Simulation summary

At the DD-r2SCAN level, Hf-site La in monoclinic hafnia (overall spin moment 2 μB when the defect charge is +1, 1 μB when it is 0) (remark: the same atoms are lower as another defect) shows a configuration coordinate displacement ΔQ for the +1/0 transition of 2.90 amu^½ Å and a largest atomic displacement between the +1 and 0 charge states of 0.33 angstrom.

At the HISS level, an oxygen–silicon divacancy (V_O–V_Si) in α-quartz silica (total spin moment of 0 μB in the 0 charge state and 1 μB in the -1 charge state, with a metastable structure in the -1 charge state) shows a configuration coordinate displacement ΔQ for the 0/-1 transition of 9.03 amu^½ Å and a largest atomic displacement between the 0 and -1 charge states of 1.12 angstrom.

According to r2SCAN, Ag on Si's site in diamond cubic Si (Fd-3m) (net spin 1 μB at charge 0 and 2 μB at charge -1) (remark: the spin is unsure) has a configuration coordinate displacement ΔQ for the 0/-1 transition of 1.34 amu^½ Å and a largest atomic displacement between the 0 and -1 charge states of 0.09 angstrom.

According to HISS, a vacancy of N in beta-Si3N4 (P63/m) (on the N site with 3 Si neighbours at a mean 1.73 Å, net spin 0 μB at charge +1 and 1 μB at charge 0) has a configuration coordinate displacement ΔQ for the +1/0 transition of 2.41 amu^½ Å and a largest atomic displacement between the +1 and 0 charge states of 0.22 angstrom.

According to r2SCAN, a Ru interstitial defect in gallium nitride (total spin moment of 1 μB in the +1 charge state and 0 μB in the 0 charge state, with a metastable structure in the +1 charge state) (remark: one charge is never the lowest (negative U); the spin is unsure) has a configuration coordinate displacement ΔQ for the +1/0 transition of 1.24 amu^½ Å and a largest atomic displacement between the +1 and 0 charge states of 0.09 angstrom.

According to DD-r2SCAN, a vacancy of Mo in 2H-MoS2 (P63/mmc) (net spin 0 μB at charge 0 and 1 μB at charge -1) (remark: the spin is unsure; may be a broken-symmetry spin state) has a configuration coordinate displacement ΔQ for the 0/-1 transition of 0.48 amu^½ Å and a largest atomic displacement between the 0 and -1 charge states of 0.03 angstrom.

At the DD-r2SCAN level, interstitial Ta in 4H-SiC (P63mc) (net spin 0 μB at charge +3 and 1 μB at charge +2) shows a configuration coordinate displacement ΔQ for the +3/+2 transition of 1.97 amu^½ Å and a largest atomic displacement between the +3 and +2 charge states of 0.13 angstrom.

At the HSE06 level, extra H atom at an interstitial site near the amorphous Al₂O₃/amorphous InGa₃Zn₂O₈ interface (1.4 Å deep in the amorphous InGa₃Zn₂O₈ measured from interface #2, number of bonds: 1 to O for charge +1 e, 2 to Ga for charge -1 e) (remark: one site in one model; one charge is only metastable; this method missed its lab check; includes rebonding) shows a configuration coordinate displacement ΔQ for the +1/0 transition of 8.8 amu^½ Å.

According to DD-r2SCAN, a vacancy of Si in HfSiO4 (I41/amd) (net spin 1 μB at charge -3 and 0 μB at charge -4, in a metastable form at charge -4) (remark: one charge is never the lowest (negative U)) has a configuration coordinate displacement ΔQ for the -3/-4 transition of 4.62 amu^½ Å and a largest atomic displacement between the -3 and -4 charge states of 0.27 angstrom.

According to HSE06, N-site Si in aluminum nitride (overall spin moment 2 μB when the defect charge is +1, 1 μB when it is 0) has a configuration coordinate displacement ΔQ for the +1/0 transition of 1.72 amu^½ Å and a largest atomic displacement between the +1 and 0 charge states of 0.24 angstrom.

At the HSE06 level, N vacancy close to the Si(001)/Si₄O₅N₂ interface (layer: amorphous Si₄O₅N₂, distance from interface 1: 4.1 Å, bonded atoms: 3 Si) (remark: one site in one model; the defect moves or rebonds away from this site; includes a wider rearrangement of the stack; this method missed its lab check; includes rebonding) shows a configuration coordinate displacement ΔQ for the +1/-1 transition of 17.9 amu^½ Å.

According to r2SCAN, a C interstitial defect in monoclinic gallium(III) oxide (total spin moment of 1 μB in the +3 charge state and 0 μB in the +2 charge state, with a metastable structure in the +3 charge state) (remark: one charge is never the lowest (negative U)) has a configuration coordinate displacement ΔQ for the +3/+2 transition of 5.84 amu^½ Å and a largest atomic displacement between the +3 and +2 charge states of 0.80 angstrom.

According to HSE06, a vacancy of In in InGaZnO4 (P2/m) (with its cations ordered, on the In site with 6 O neighbours at a mean 2.19 Å, net spin 1 μB at charge -2 and 0 μB at charge -3) has a configuration coordinate displacement ΔQ for the -2/-3 transition of 2.95 amu^½ Å and a largest atomic displacement between the -2 and -3 charge states of 0.19 angstrom.

At the r2SCAN level, Al-site Sb in α-aluminum oxide (total spin moment of 1 μB in the -3 charge state and 0 μB in the -4 charge state, with a metastable structure in the -4 charge state) (remark: one charge is never the lowest (negative U); an unsure charge correction; one charge would lose its carrier to a band) shows a configuration coordinate displacement ΔQ for the -3/-4 transition of 2.76 amu^½ Å and a largest atomic displacement between the -3 and -4 charge states of 0.22 angstrom.

At the HSE06 level, near-interfacial nitrogen vacancy in the Al₂O₃/GaN(0001) system (depth 6.2 Å in GaN, interface 2 = N-polar (000-1) GaN meeting Al₂O₃, 4 Ga nearest neighbours) (remark: one site in one model; this method missed its lab check) shows a configuration coordinate displacement ΔQ for the +3/+1 transition of 7.6 amu^½ Å.

At the HSE06 level, interstitial H near SiO₂ on Si-strained Si₀.₇₅Ge₀.₂₅(001) (interface 2, 6.8 Å into the Si₀.₇₅Ge₀.₂₅, charge-dependent bonding: 1 Ge + 1 Si (q = +1), 1 Si (q = -1)) (remark: one site in one model; its depth differs with its charge; this method missed its lab check; includes rebonding) shows a configuration coordinate displacement ΔQ for the +1/-1 transition of 6.9 amu^½ Å.

According to HSE06, Zr-site Si in monoclinic zirconium dioxide (total spin moment of 0 μB in the 0 charge state and 1 μB in the -1 charge state, with a metastable structure in the 0 charge state) has a configuration coordinate displacement ΔQ for the 0/-1 transition of 5.55 amu^½ Å and a largest atomic displacement between the 0 and -1 charge states of 0.55 angstrom.

At the HSE06 level, an N vacancy near the interface of Si3N4 on Si(111) (2.2 Å into the amorphous Si3N4 from interface 2, at a site bonded to 3 Si) (remark: one site in one model; this method missed its lab check; includes rebonding) shows a configuration coordinate displacement ΔQ for the +1/-1 transition of 12.3 amu^½ Å.